Q: What does B1WC give for tetragonal AuSr$_{8}$P$_{5}$ (I$\bar{4}$, No. 82)?
A: The theoretical widest band gap in the vicinity of the Fermi level is 1.941 eV and the theoretical ε(lowest unoccupied) − ε(highest occupied) is 1.941 eV.

Q: What does r2SCAN give for a (10$\bar{1}$0)-oriented trigonal dihafnium nitride surface (P$\bar{3}$m1, No. 164) (film thickness 13.9 Å)?
A: The DOS near E$_{F}$ (about ±0.2 eV) is 0.833 states/eV per atom.

Q: What does PBEsol+DMFT give for hexagonal niobium ditelluride (P6$_{3}$/mmc, No. 194)?
A: The maximum long-time d-shell magnetic moment in the paramagnetic phase is 0.265 μ_B, the largest equal-time local magnetic moment of any d shell is 1.776 μ_B and the effective mass enhancement is 1.153.

Q: What does PBEsol+DMFT give for tetragonal In$_{5}$MnLa (P4/mmm, No. 123)?
A: The maximum long-time d-shell magnetic moment in the paramagnetic phase is 2.956 μ_B and the largest equal-time local magnetic moment of any d shell is 3.224 μ_B.

Q: What does MACE-MPA-0 (machine-learned potential) give for hexagonal TaTiGe (P$\bar{6}$2m, No. 189)?
A: The heat of formation is -0.5 eV per atom.

Task: estimate the MACE-MPA-0 (machine-learned potential) result for rhombohedral ordered PbS$_{0.6}$Te$_{0.4}$ (R$\bar{3}$m, No. 166).
Answer: elastic constant C$_{44}$ 31.76 GPa, polycrystalline Poisson's ratio ν (Hill average) 0.283, longitudinal sound velocity v$_{l}$ (polycrystalline) 3.091 km/s, v$_{t}$ (polycrystal) 1.700 km/s and θ$_{D}$ from the mean sound velocity 180.8 K

Task: estimate the r²SCAN+rVV10 result for LaNi2Si2 (P4/nmm).
Answer: DOS near E$_{F}$ (about ±0.4 eV) 0.598 states/eV per atom

Task: estimate the HISS result for Cu$_{\mathrm{Pd}}$ in tetragonal RuPdCaGe$_{2}$ (I$\bar{4}$m2, No. 119) (substituted fraction x = 1/5).
Answer: DOS near E$_{F}$ (about ±0.4 eV) 0.265 states/eV per atom

Q: What does r2SCAN give for Ti substituting for Mg in Mg2PN3 (Cmc21) (1 in 12)?
A: The total magnetic moment per cell is 2 μ_B and the largest local spin magnetic moment μ$_{spin}$ is 1.320 μ_B.

Q: What does PET-OMat-S (machine-learned potential) give for orthorhombic NiFeB (Pnma, No. 62)?
A: The bulk modulus B is 221 GPa.

Task: estimate the r2SCAN result for Sb substituting for Te in CuAlSeTe (Cc) (1 in 8).
Answer: substitution energy E$_{sub}$ 1.4 eV

Q: What does LDA give for Cs4PdPtNi2H12 (C2/m)?
A: The theoretical energy band gap is 0.0 eV.

Q: What does PBEsol give for Cl$_{\mathrm{S}}$ (site 1 of 8) in monoclinic Zn$_{2}$CdBeS$_{4}$ (Cm, No. 8) (substituted fraction x = 1/16)?
A: The substitution energy E$_{sub}$ is 1.1 eV.

Q: What does HSE06 give for a (11$\bar{2}$0)-oriented rhombohedral GaZn$_{2}$CuY$_{4}$ surface (R$\bar{3}$m, No. 166) (film thickness 7.4 Å)?
A: The work function Φ is 3.6 eV.

Task: estimate the HSE06 result for the (010) surface of Ru2CoNiGe4 (Cm) (3.7 Å film).
Answer: theoretical energy band gap 0.0 eV

Q: What does HISS give for a (11$\bar{2}$0)-oriented rhombohedral Ge$_{6}$SiC surface (R3m, No. 160) (film thickness 7.6 Å) (remark: doubtful: this k-mesh is coarse for a metal)?
A: The ionization potential is 5.2 eV.

Q: What does r²SCAN+D3(BJ) give for an ultrathin sheet of monoclinic Mo$_{3}$Ta$_{2}$S$_{10}$ (Cm, No. 8) (1 layer thick)?
A: The heat of formation is -1.1 eV per atom.

Task: estimate the r²SCAN+rVV10 result for rhombohedral CrTa$_{7}$ (R$\bar{3}$m, No. 166).
Answer: DOS near E$_{F}$ (about ±0.4 eV) 1.187 states/eV per atom

Q: What does r2SCAN give for triclinic Zn$_{12}$Si$_{5}$GeO$_{24}$ (P1, No. 1)?
A: The static ε$_{r}$ is 7.

Q: What does PBEsol give for monoclinic Mo$_{3}$V$_{8}$ (C2/m, No. 12)?
A: The heat of formation is -0.1 eV per atom.

Q: What does PBEsol give for orthorhombic ordered In$_{0.8}$Al$_{0.2}$As$_{0.1}$P$_{0.1}$Sb$_{0.8}$ (C222, No. 21)?
A: The mixing energy relative to In$_{4}$AlPSb$_{4}$ and In$_{4}$AlAsSb$_{4}$ in the I$\bar{4}$m2 structure is -0.401 meV atom⁻¹.

Task: estimate the HSE06 result for the (110) surface of YAl (Pm-3m) (5.0 Å film).
Answer: theoretical energy band gap 0.0 eV

Task: estimate the rSCAN result for a (111)-oriented alpha′-InAg$_{3}$ surface (film thickness 9.6 Å) (remark: doubtful: the k-mesh, or the interpolation on it, may be too coarse).
Answer: DOS near E$_{F}$ (about ±0.2 eV) 0.403 states/eV per atom

Q: What does HSE06 give for a (101)-oriented tetragonal ZnFe$_{4}$Hf$_{5}$ surface (P4/mmm, No. 123) (film thickness 12.2 Å)?
A: The work function Φ is 3.9 eV.

Q: What does HSE06 give for a (100)-oriented tetragonal VNbB surface (I4/mmm, No. 139) (film thickness 6.6 Å)?
A: The work function Φ is 3.7 eV.

Q: What does r2SCAN give for hexagonal SiBi$_{3}$O$_{7}$ (P6$_{3}$, No. 173)?
A: The a-axis lattice constant is 8.114 Å and the unit-cell edge length c is 5.361 Å.

Task: estimate the r²SCAN+rVV10 result for Ga$_{\mathrm{Fe}}$ in tetragonal diiron boride (substituted fraction x = 1/16) (remark: doubtful: it includes the strain energy of another functional's geometry).
Answer: substitution energy E$_{sub}$ 1.0 eV

Q: What does r2SCAN give for Ir2Co (C2/m)?
A: The DOS near E$_{F}$ (about ±0.4 eV) is 0.988 states/eV per atom, the spin polarisation in the vicinity of the Fermi level is -5.15 % and the largest local spin magnetic moment μ$_{spin}$ is 2.046 μ_B.

Q: What does LDA give for a (001)-oriented orthorhombic FeTlBr$_{4}$ surface (Pnna, No. 52) (film thickness 15.2 Å) (remark: not the ground state)?
A: The largest local spin magnetic moment μ$_{spin}$ is 3.561 μ_B.

Task: estimate the r2SCAN result for monoclinic Ni$_{11}$AlPt$_{16}$Hf$_{4}$ (Cm, No. 8).
Answer: a-axis lattice constant 11.07 Å, unit-cell parameter b 11.07 Å and unit-cell edge length c 7.925 Å

Task: estimate the r2SCAN result for orthorhombic AgCo$_{2}$Nb$_{4}$ (Cmmm, No. 65).
Answer: mean separation ⟨d⟩ between silver and its 12 closest neighbors 2.741 Å

Task: estimate the HSE06 result for sphalerite-type cadmium selenide.
Answer: a-axis lattice constant 6.144 Å
In experiments on it, a = 6.05 Å (cubic, 300 K).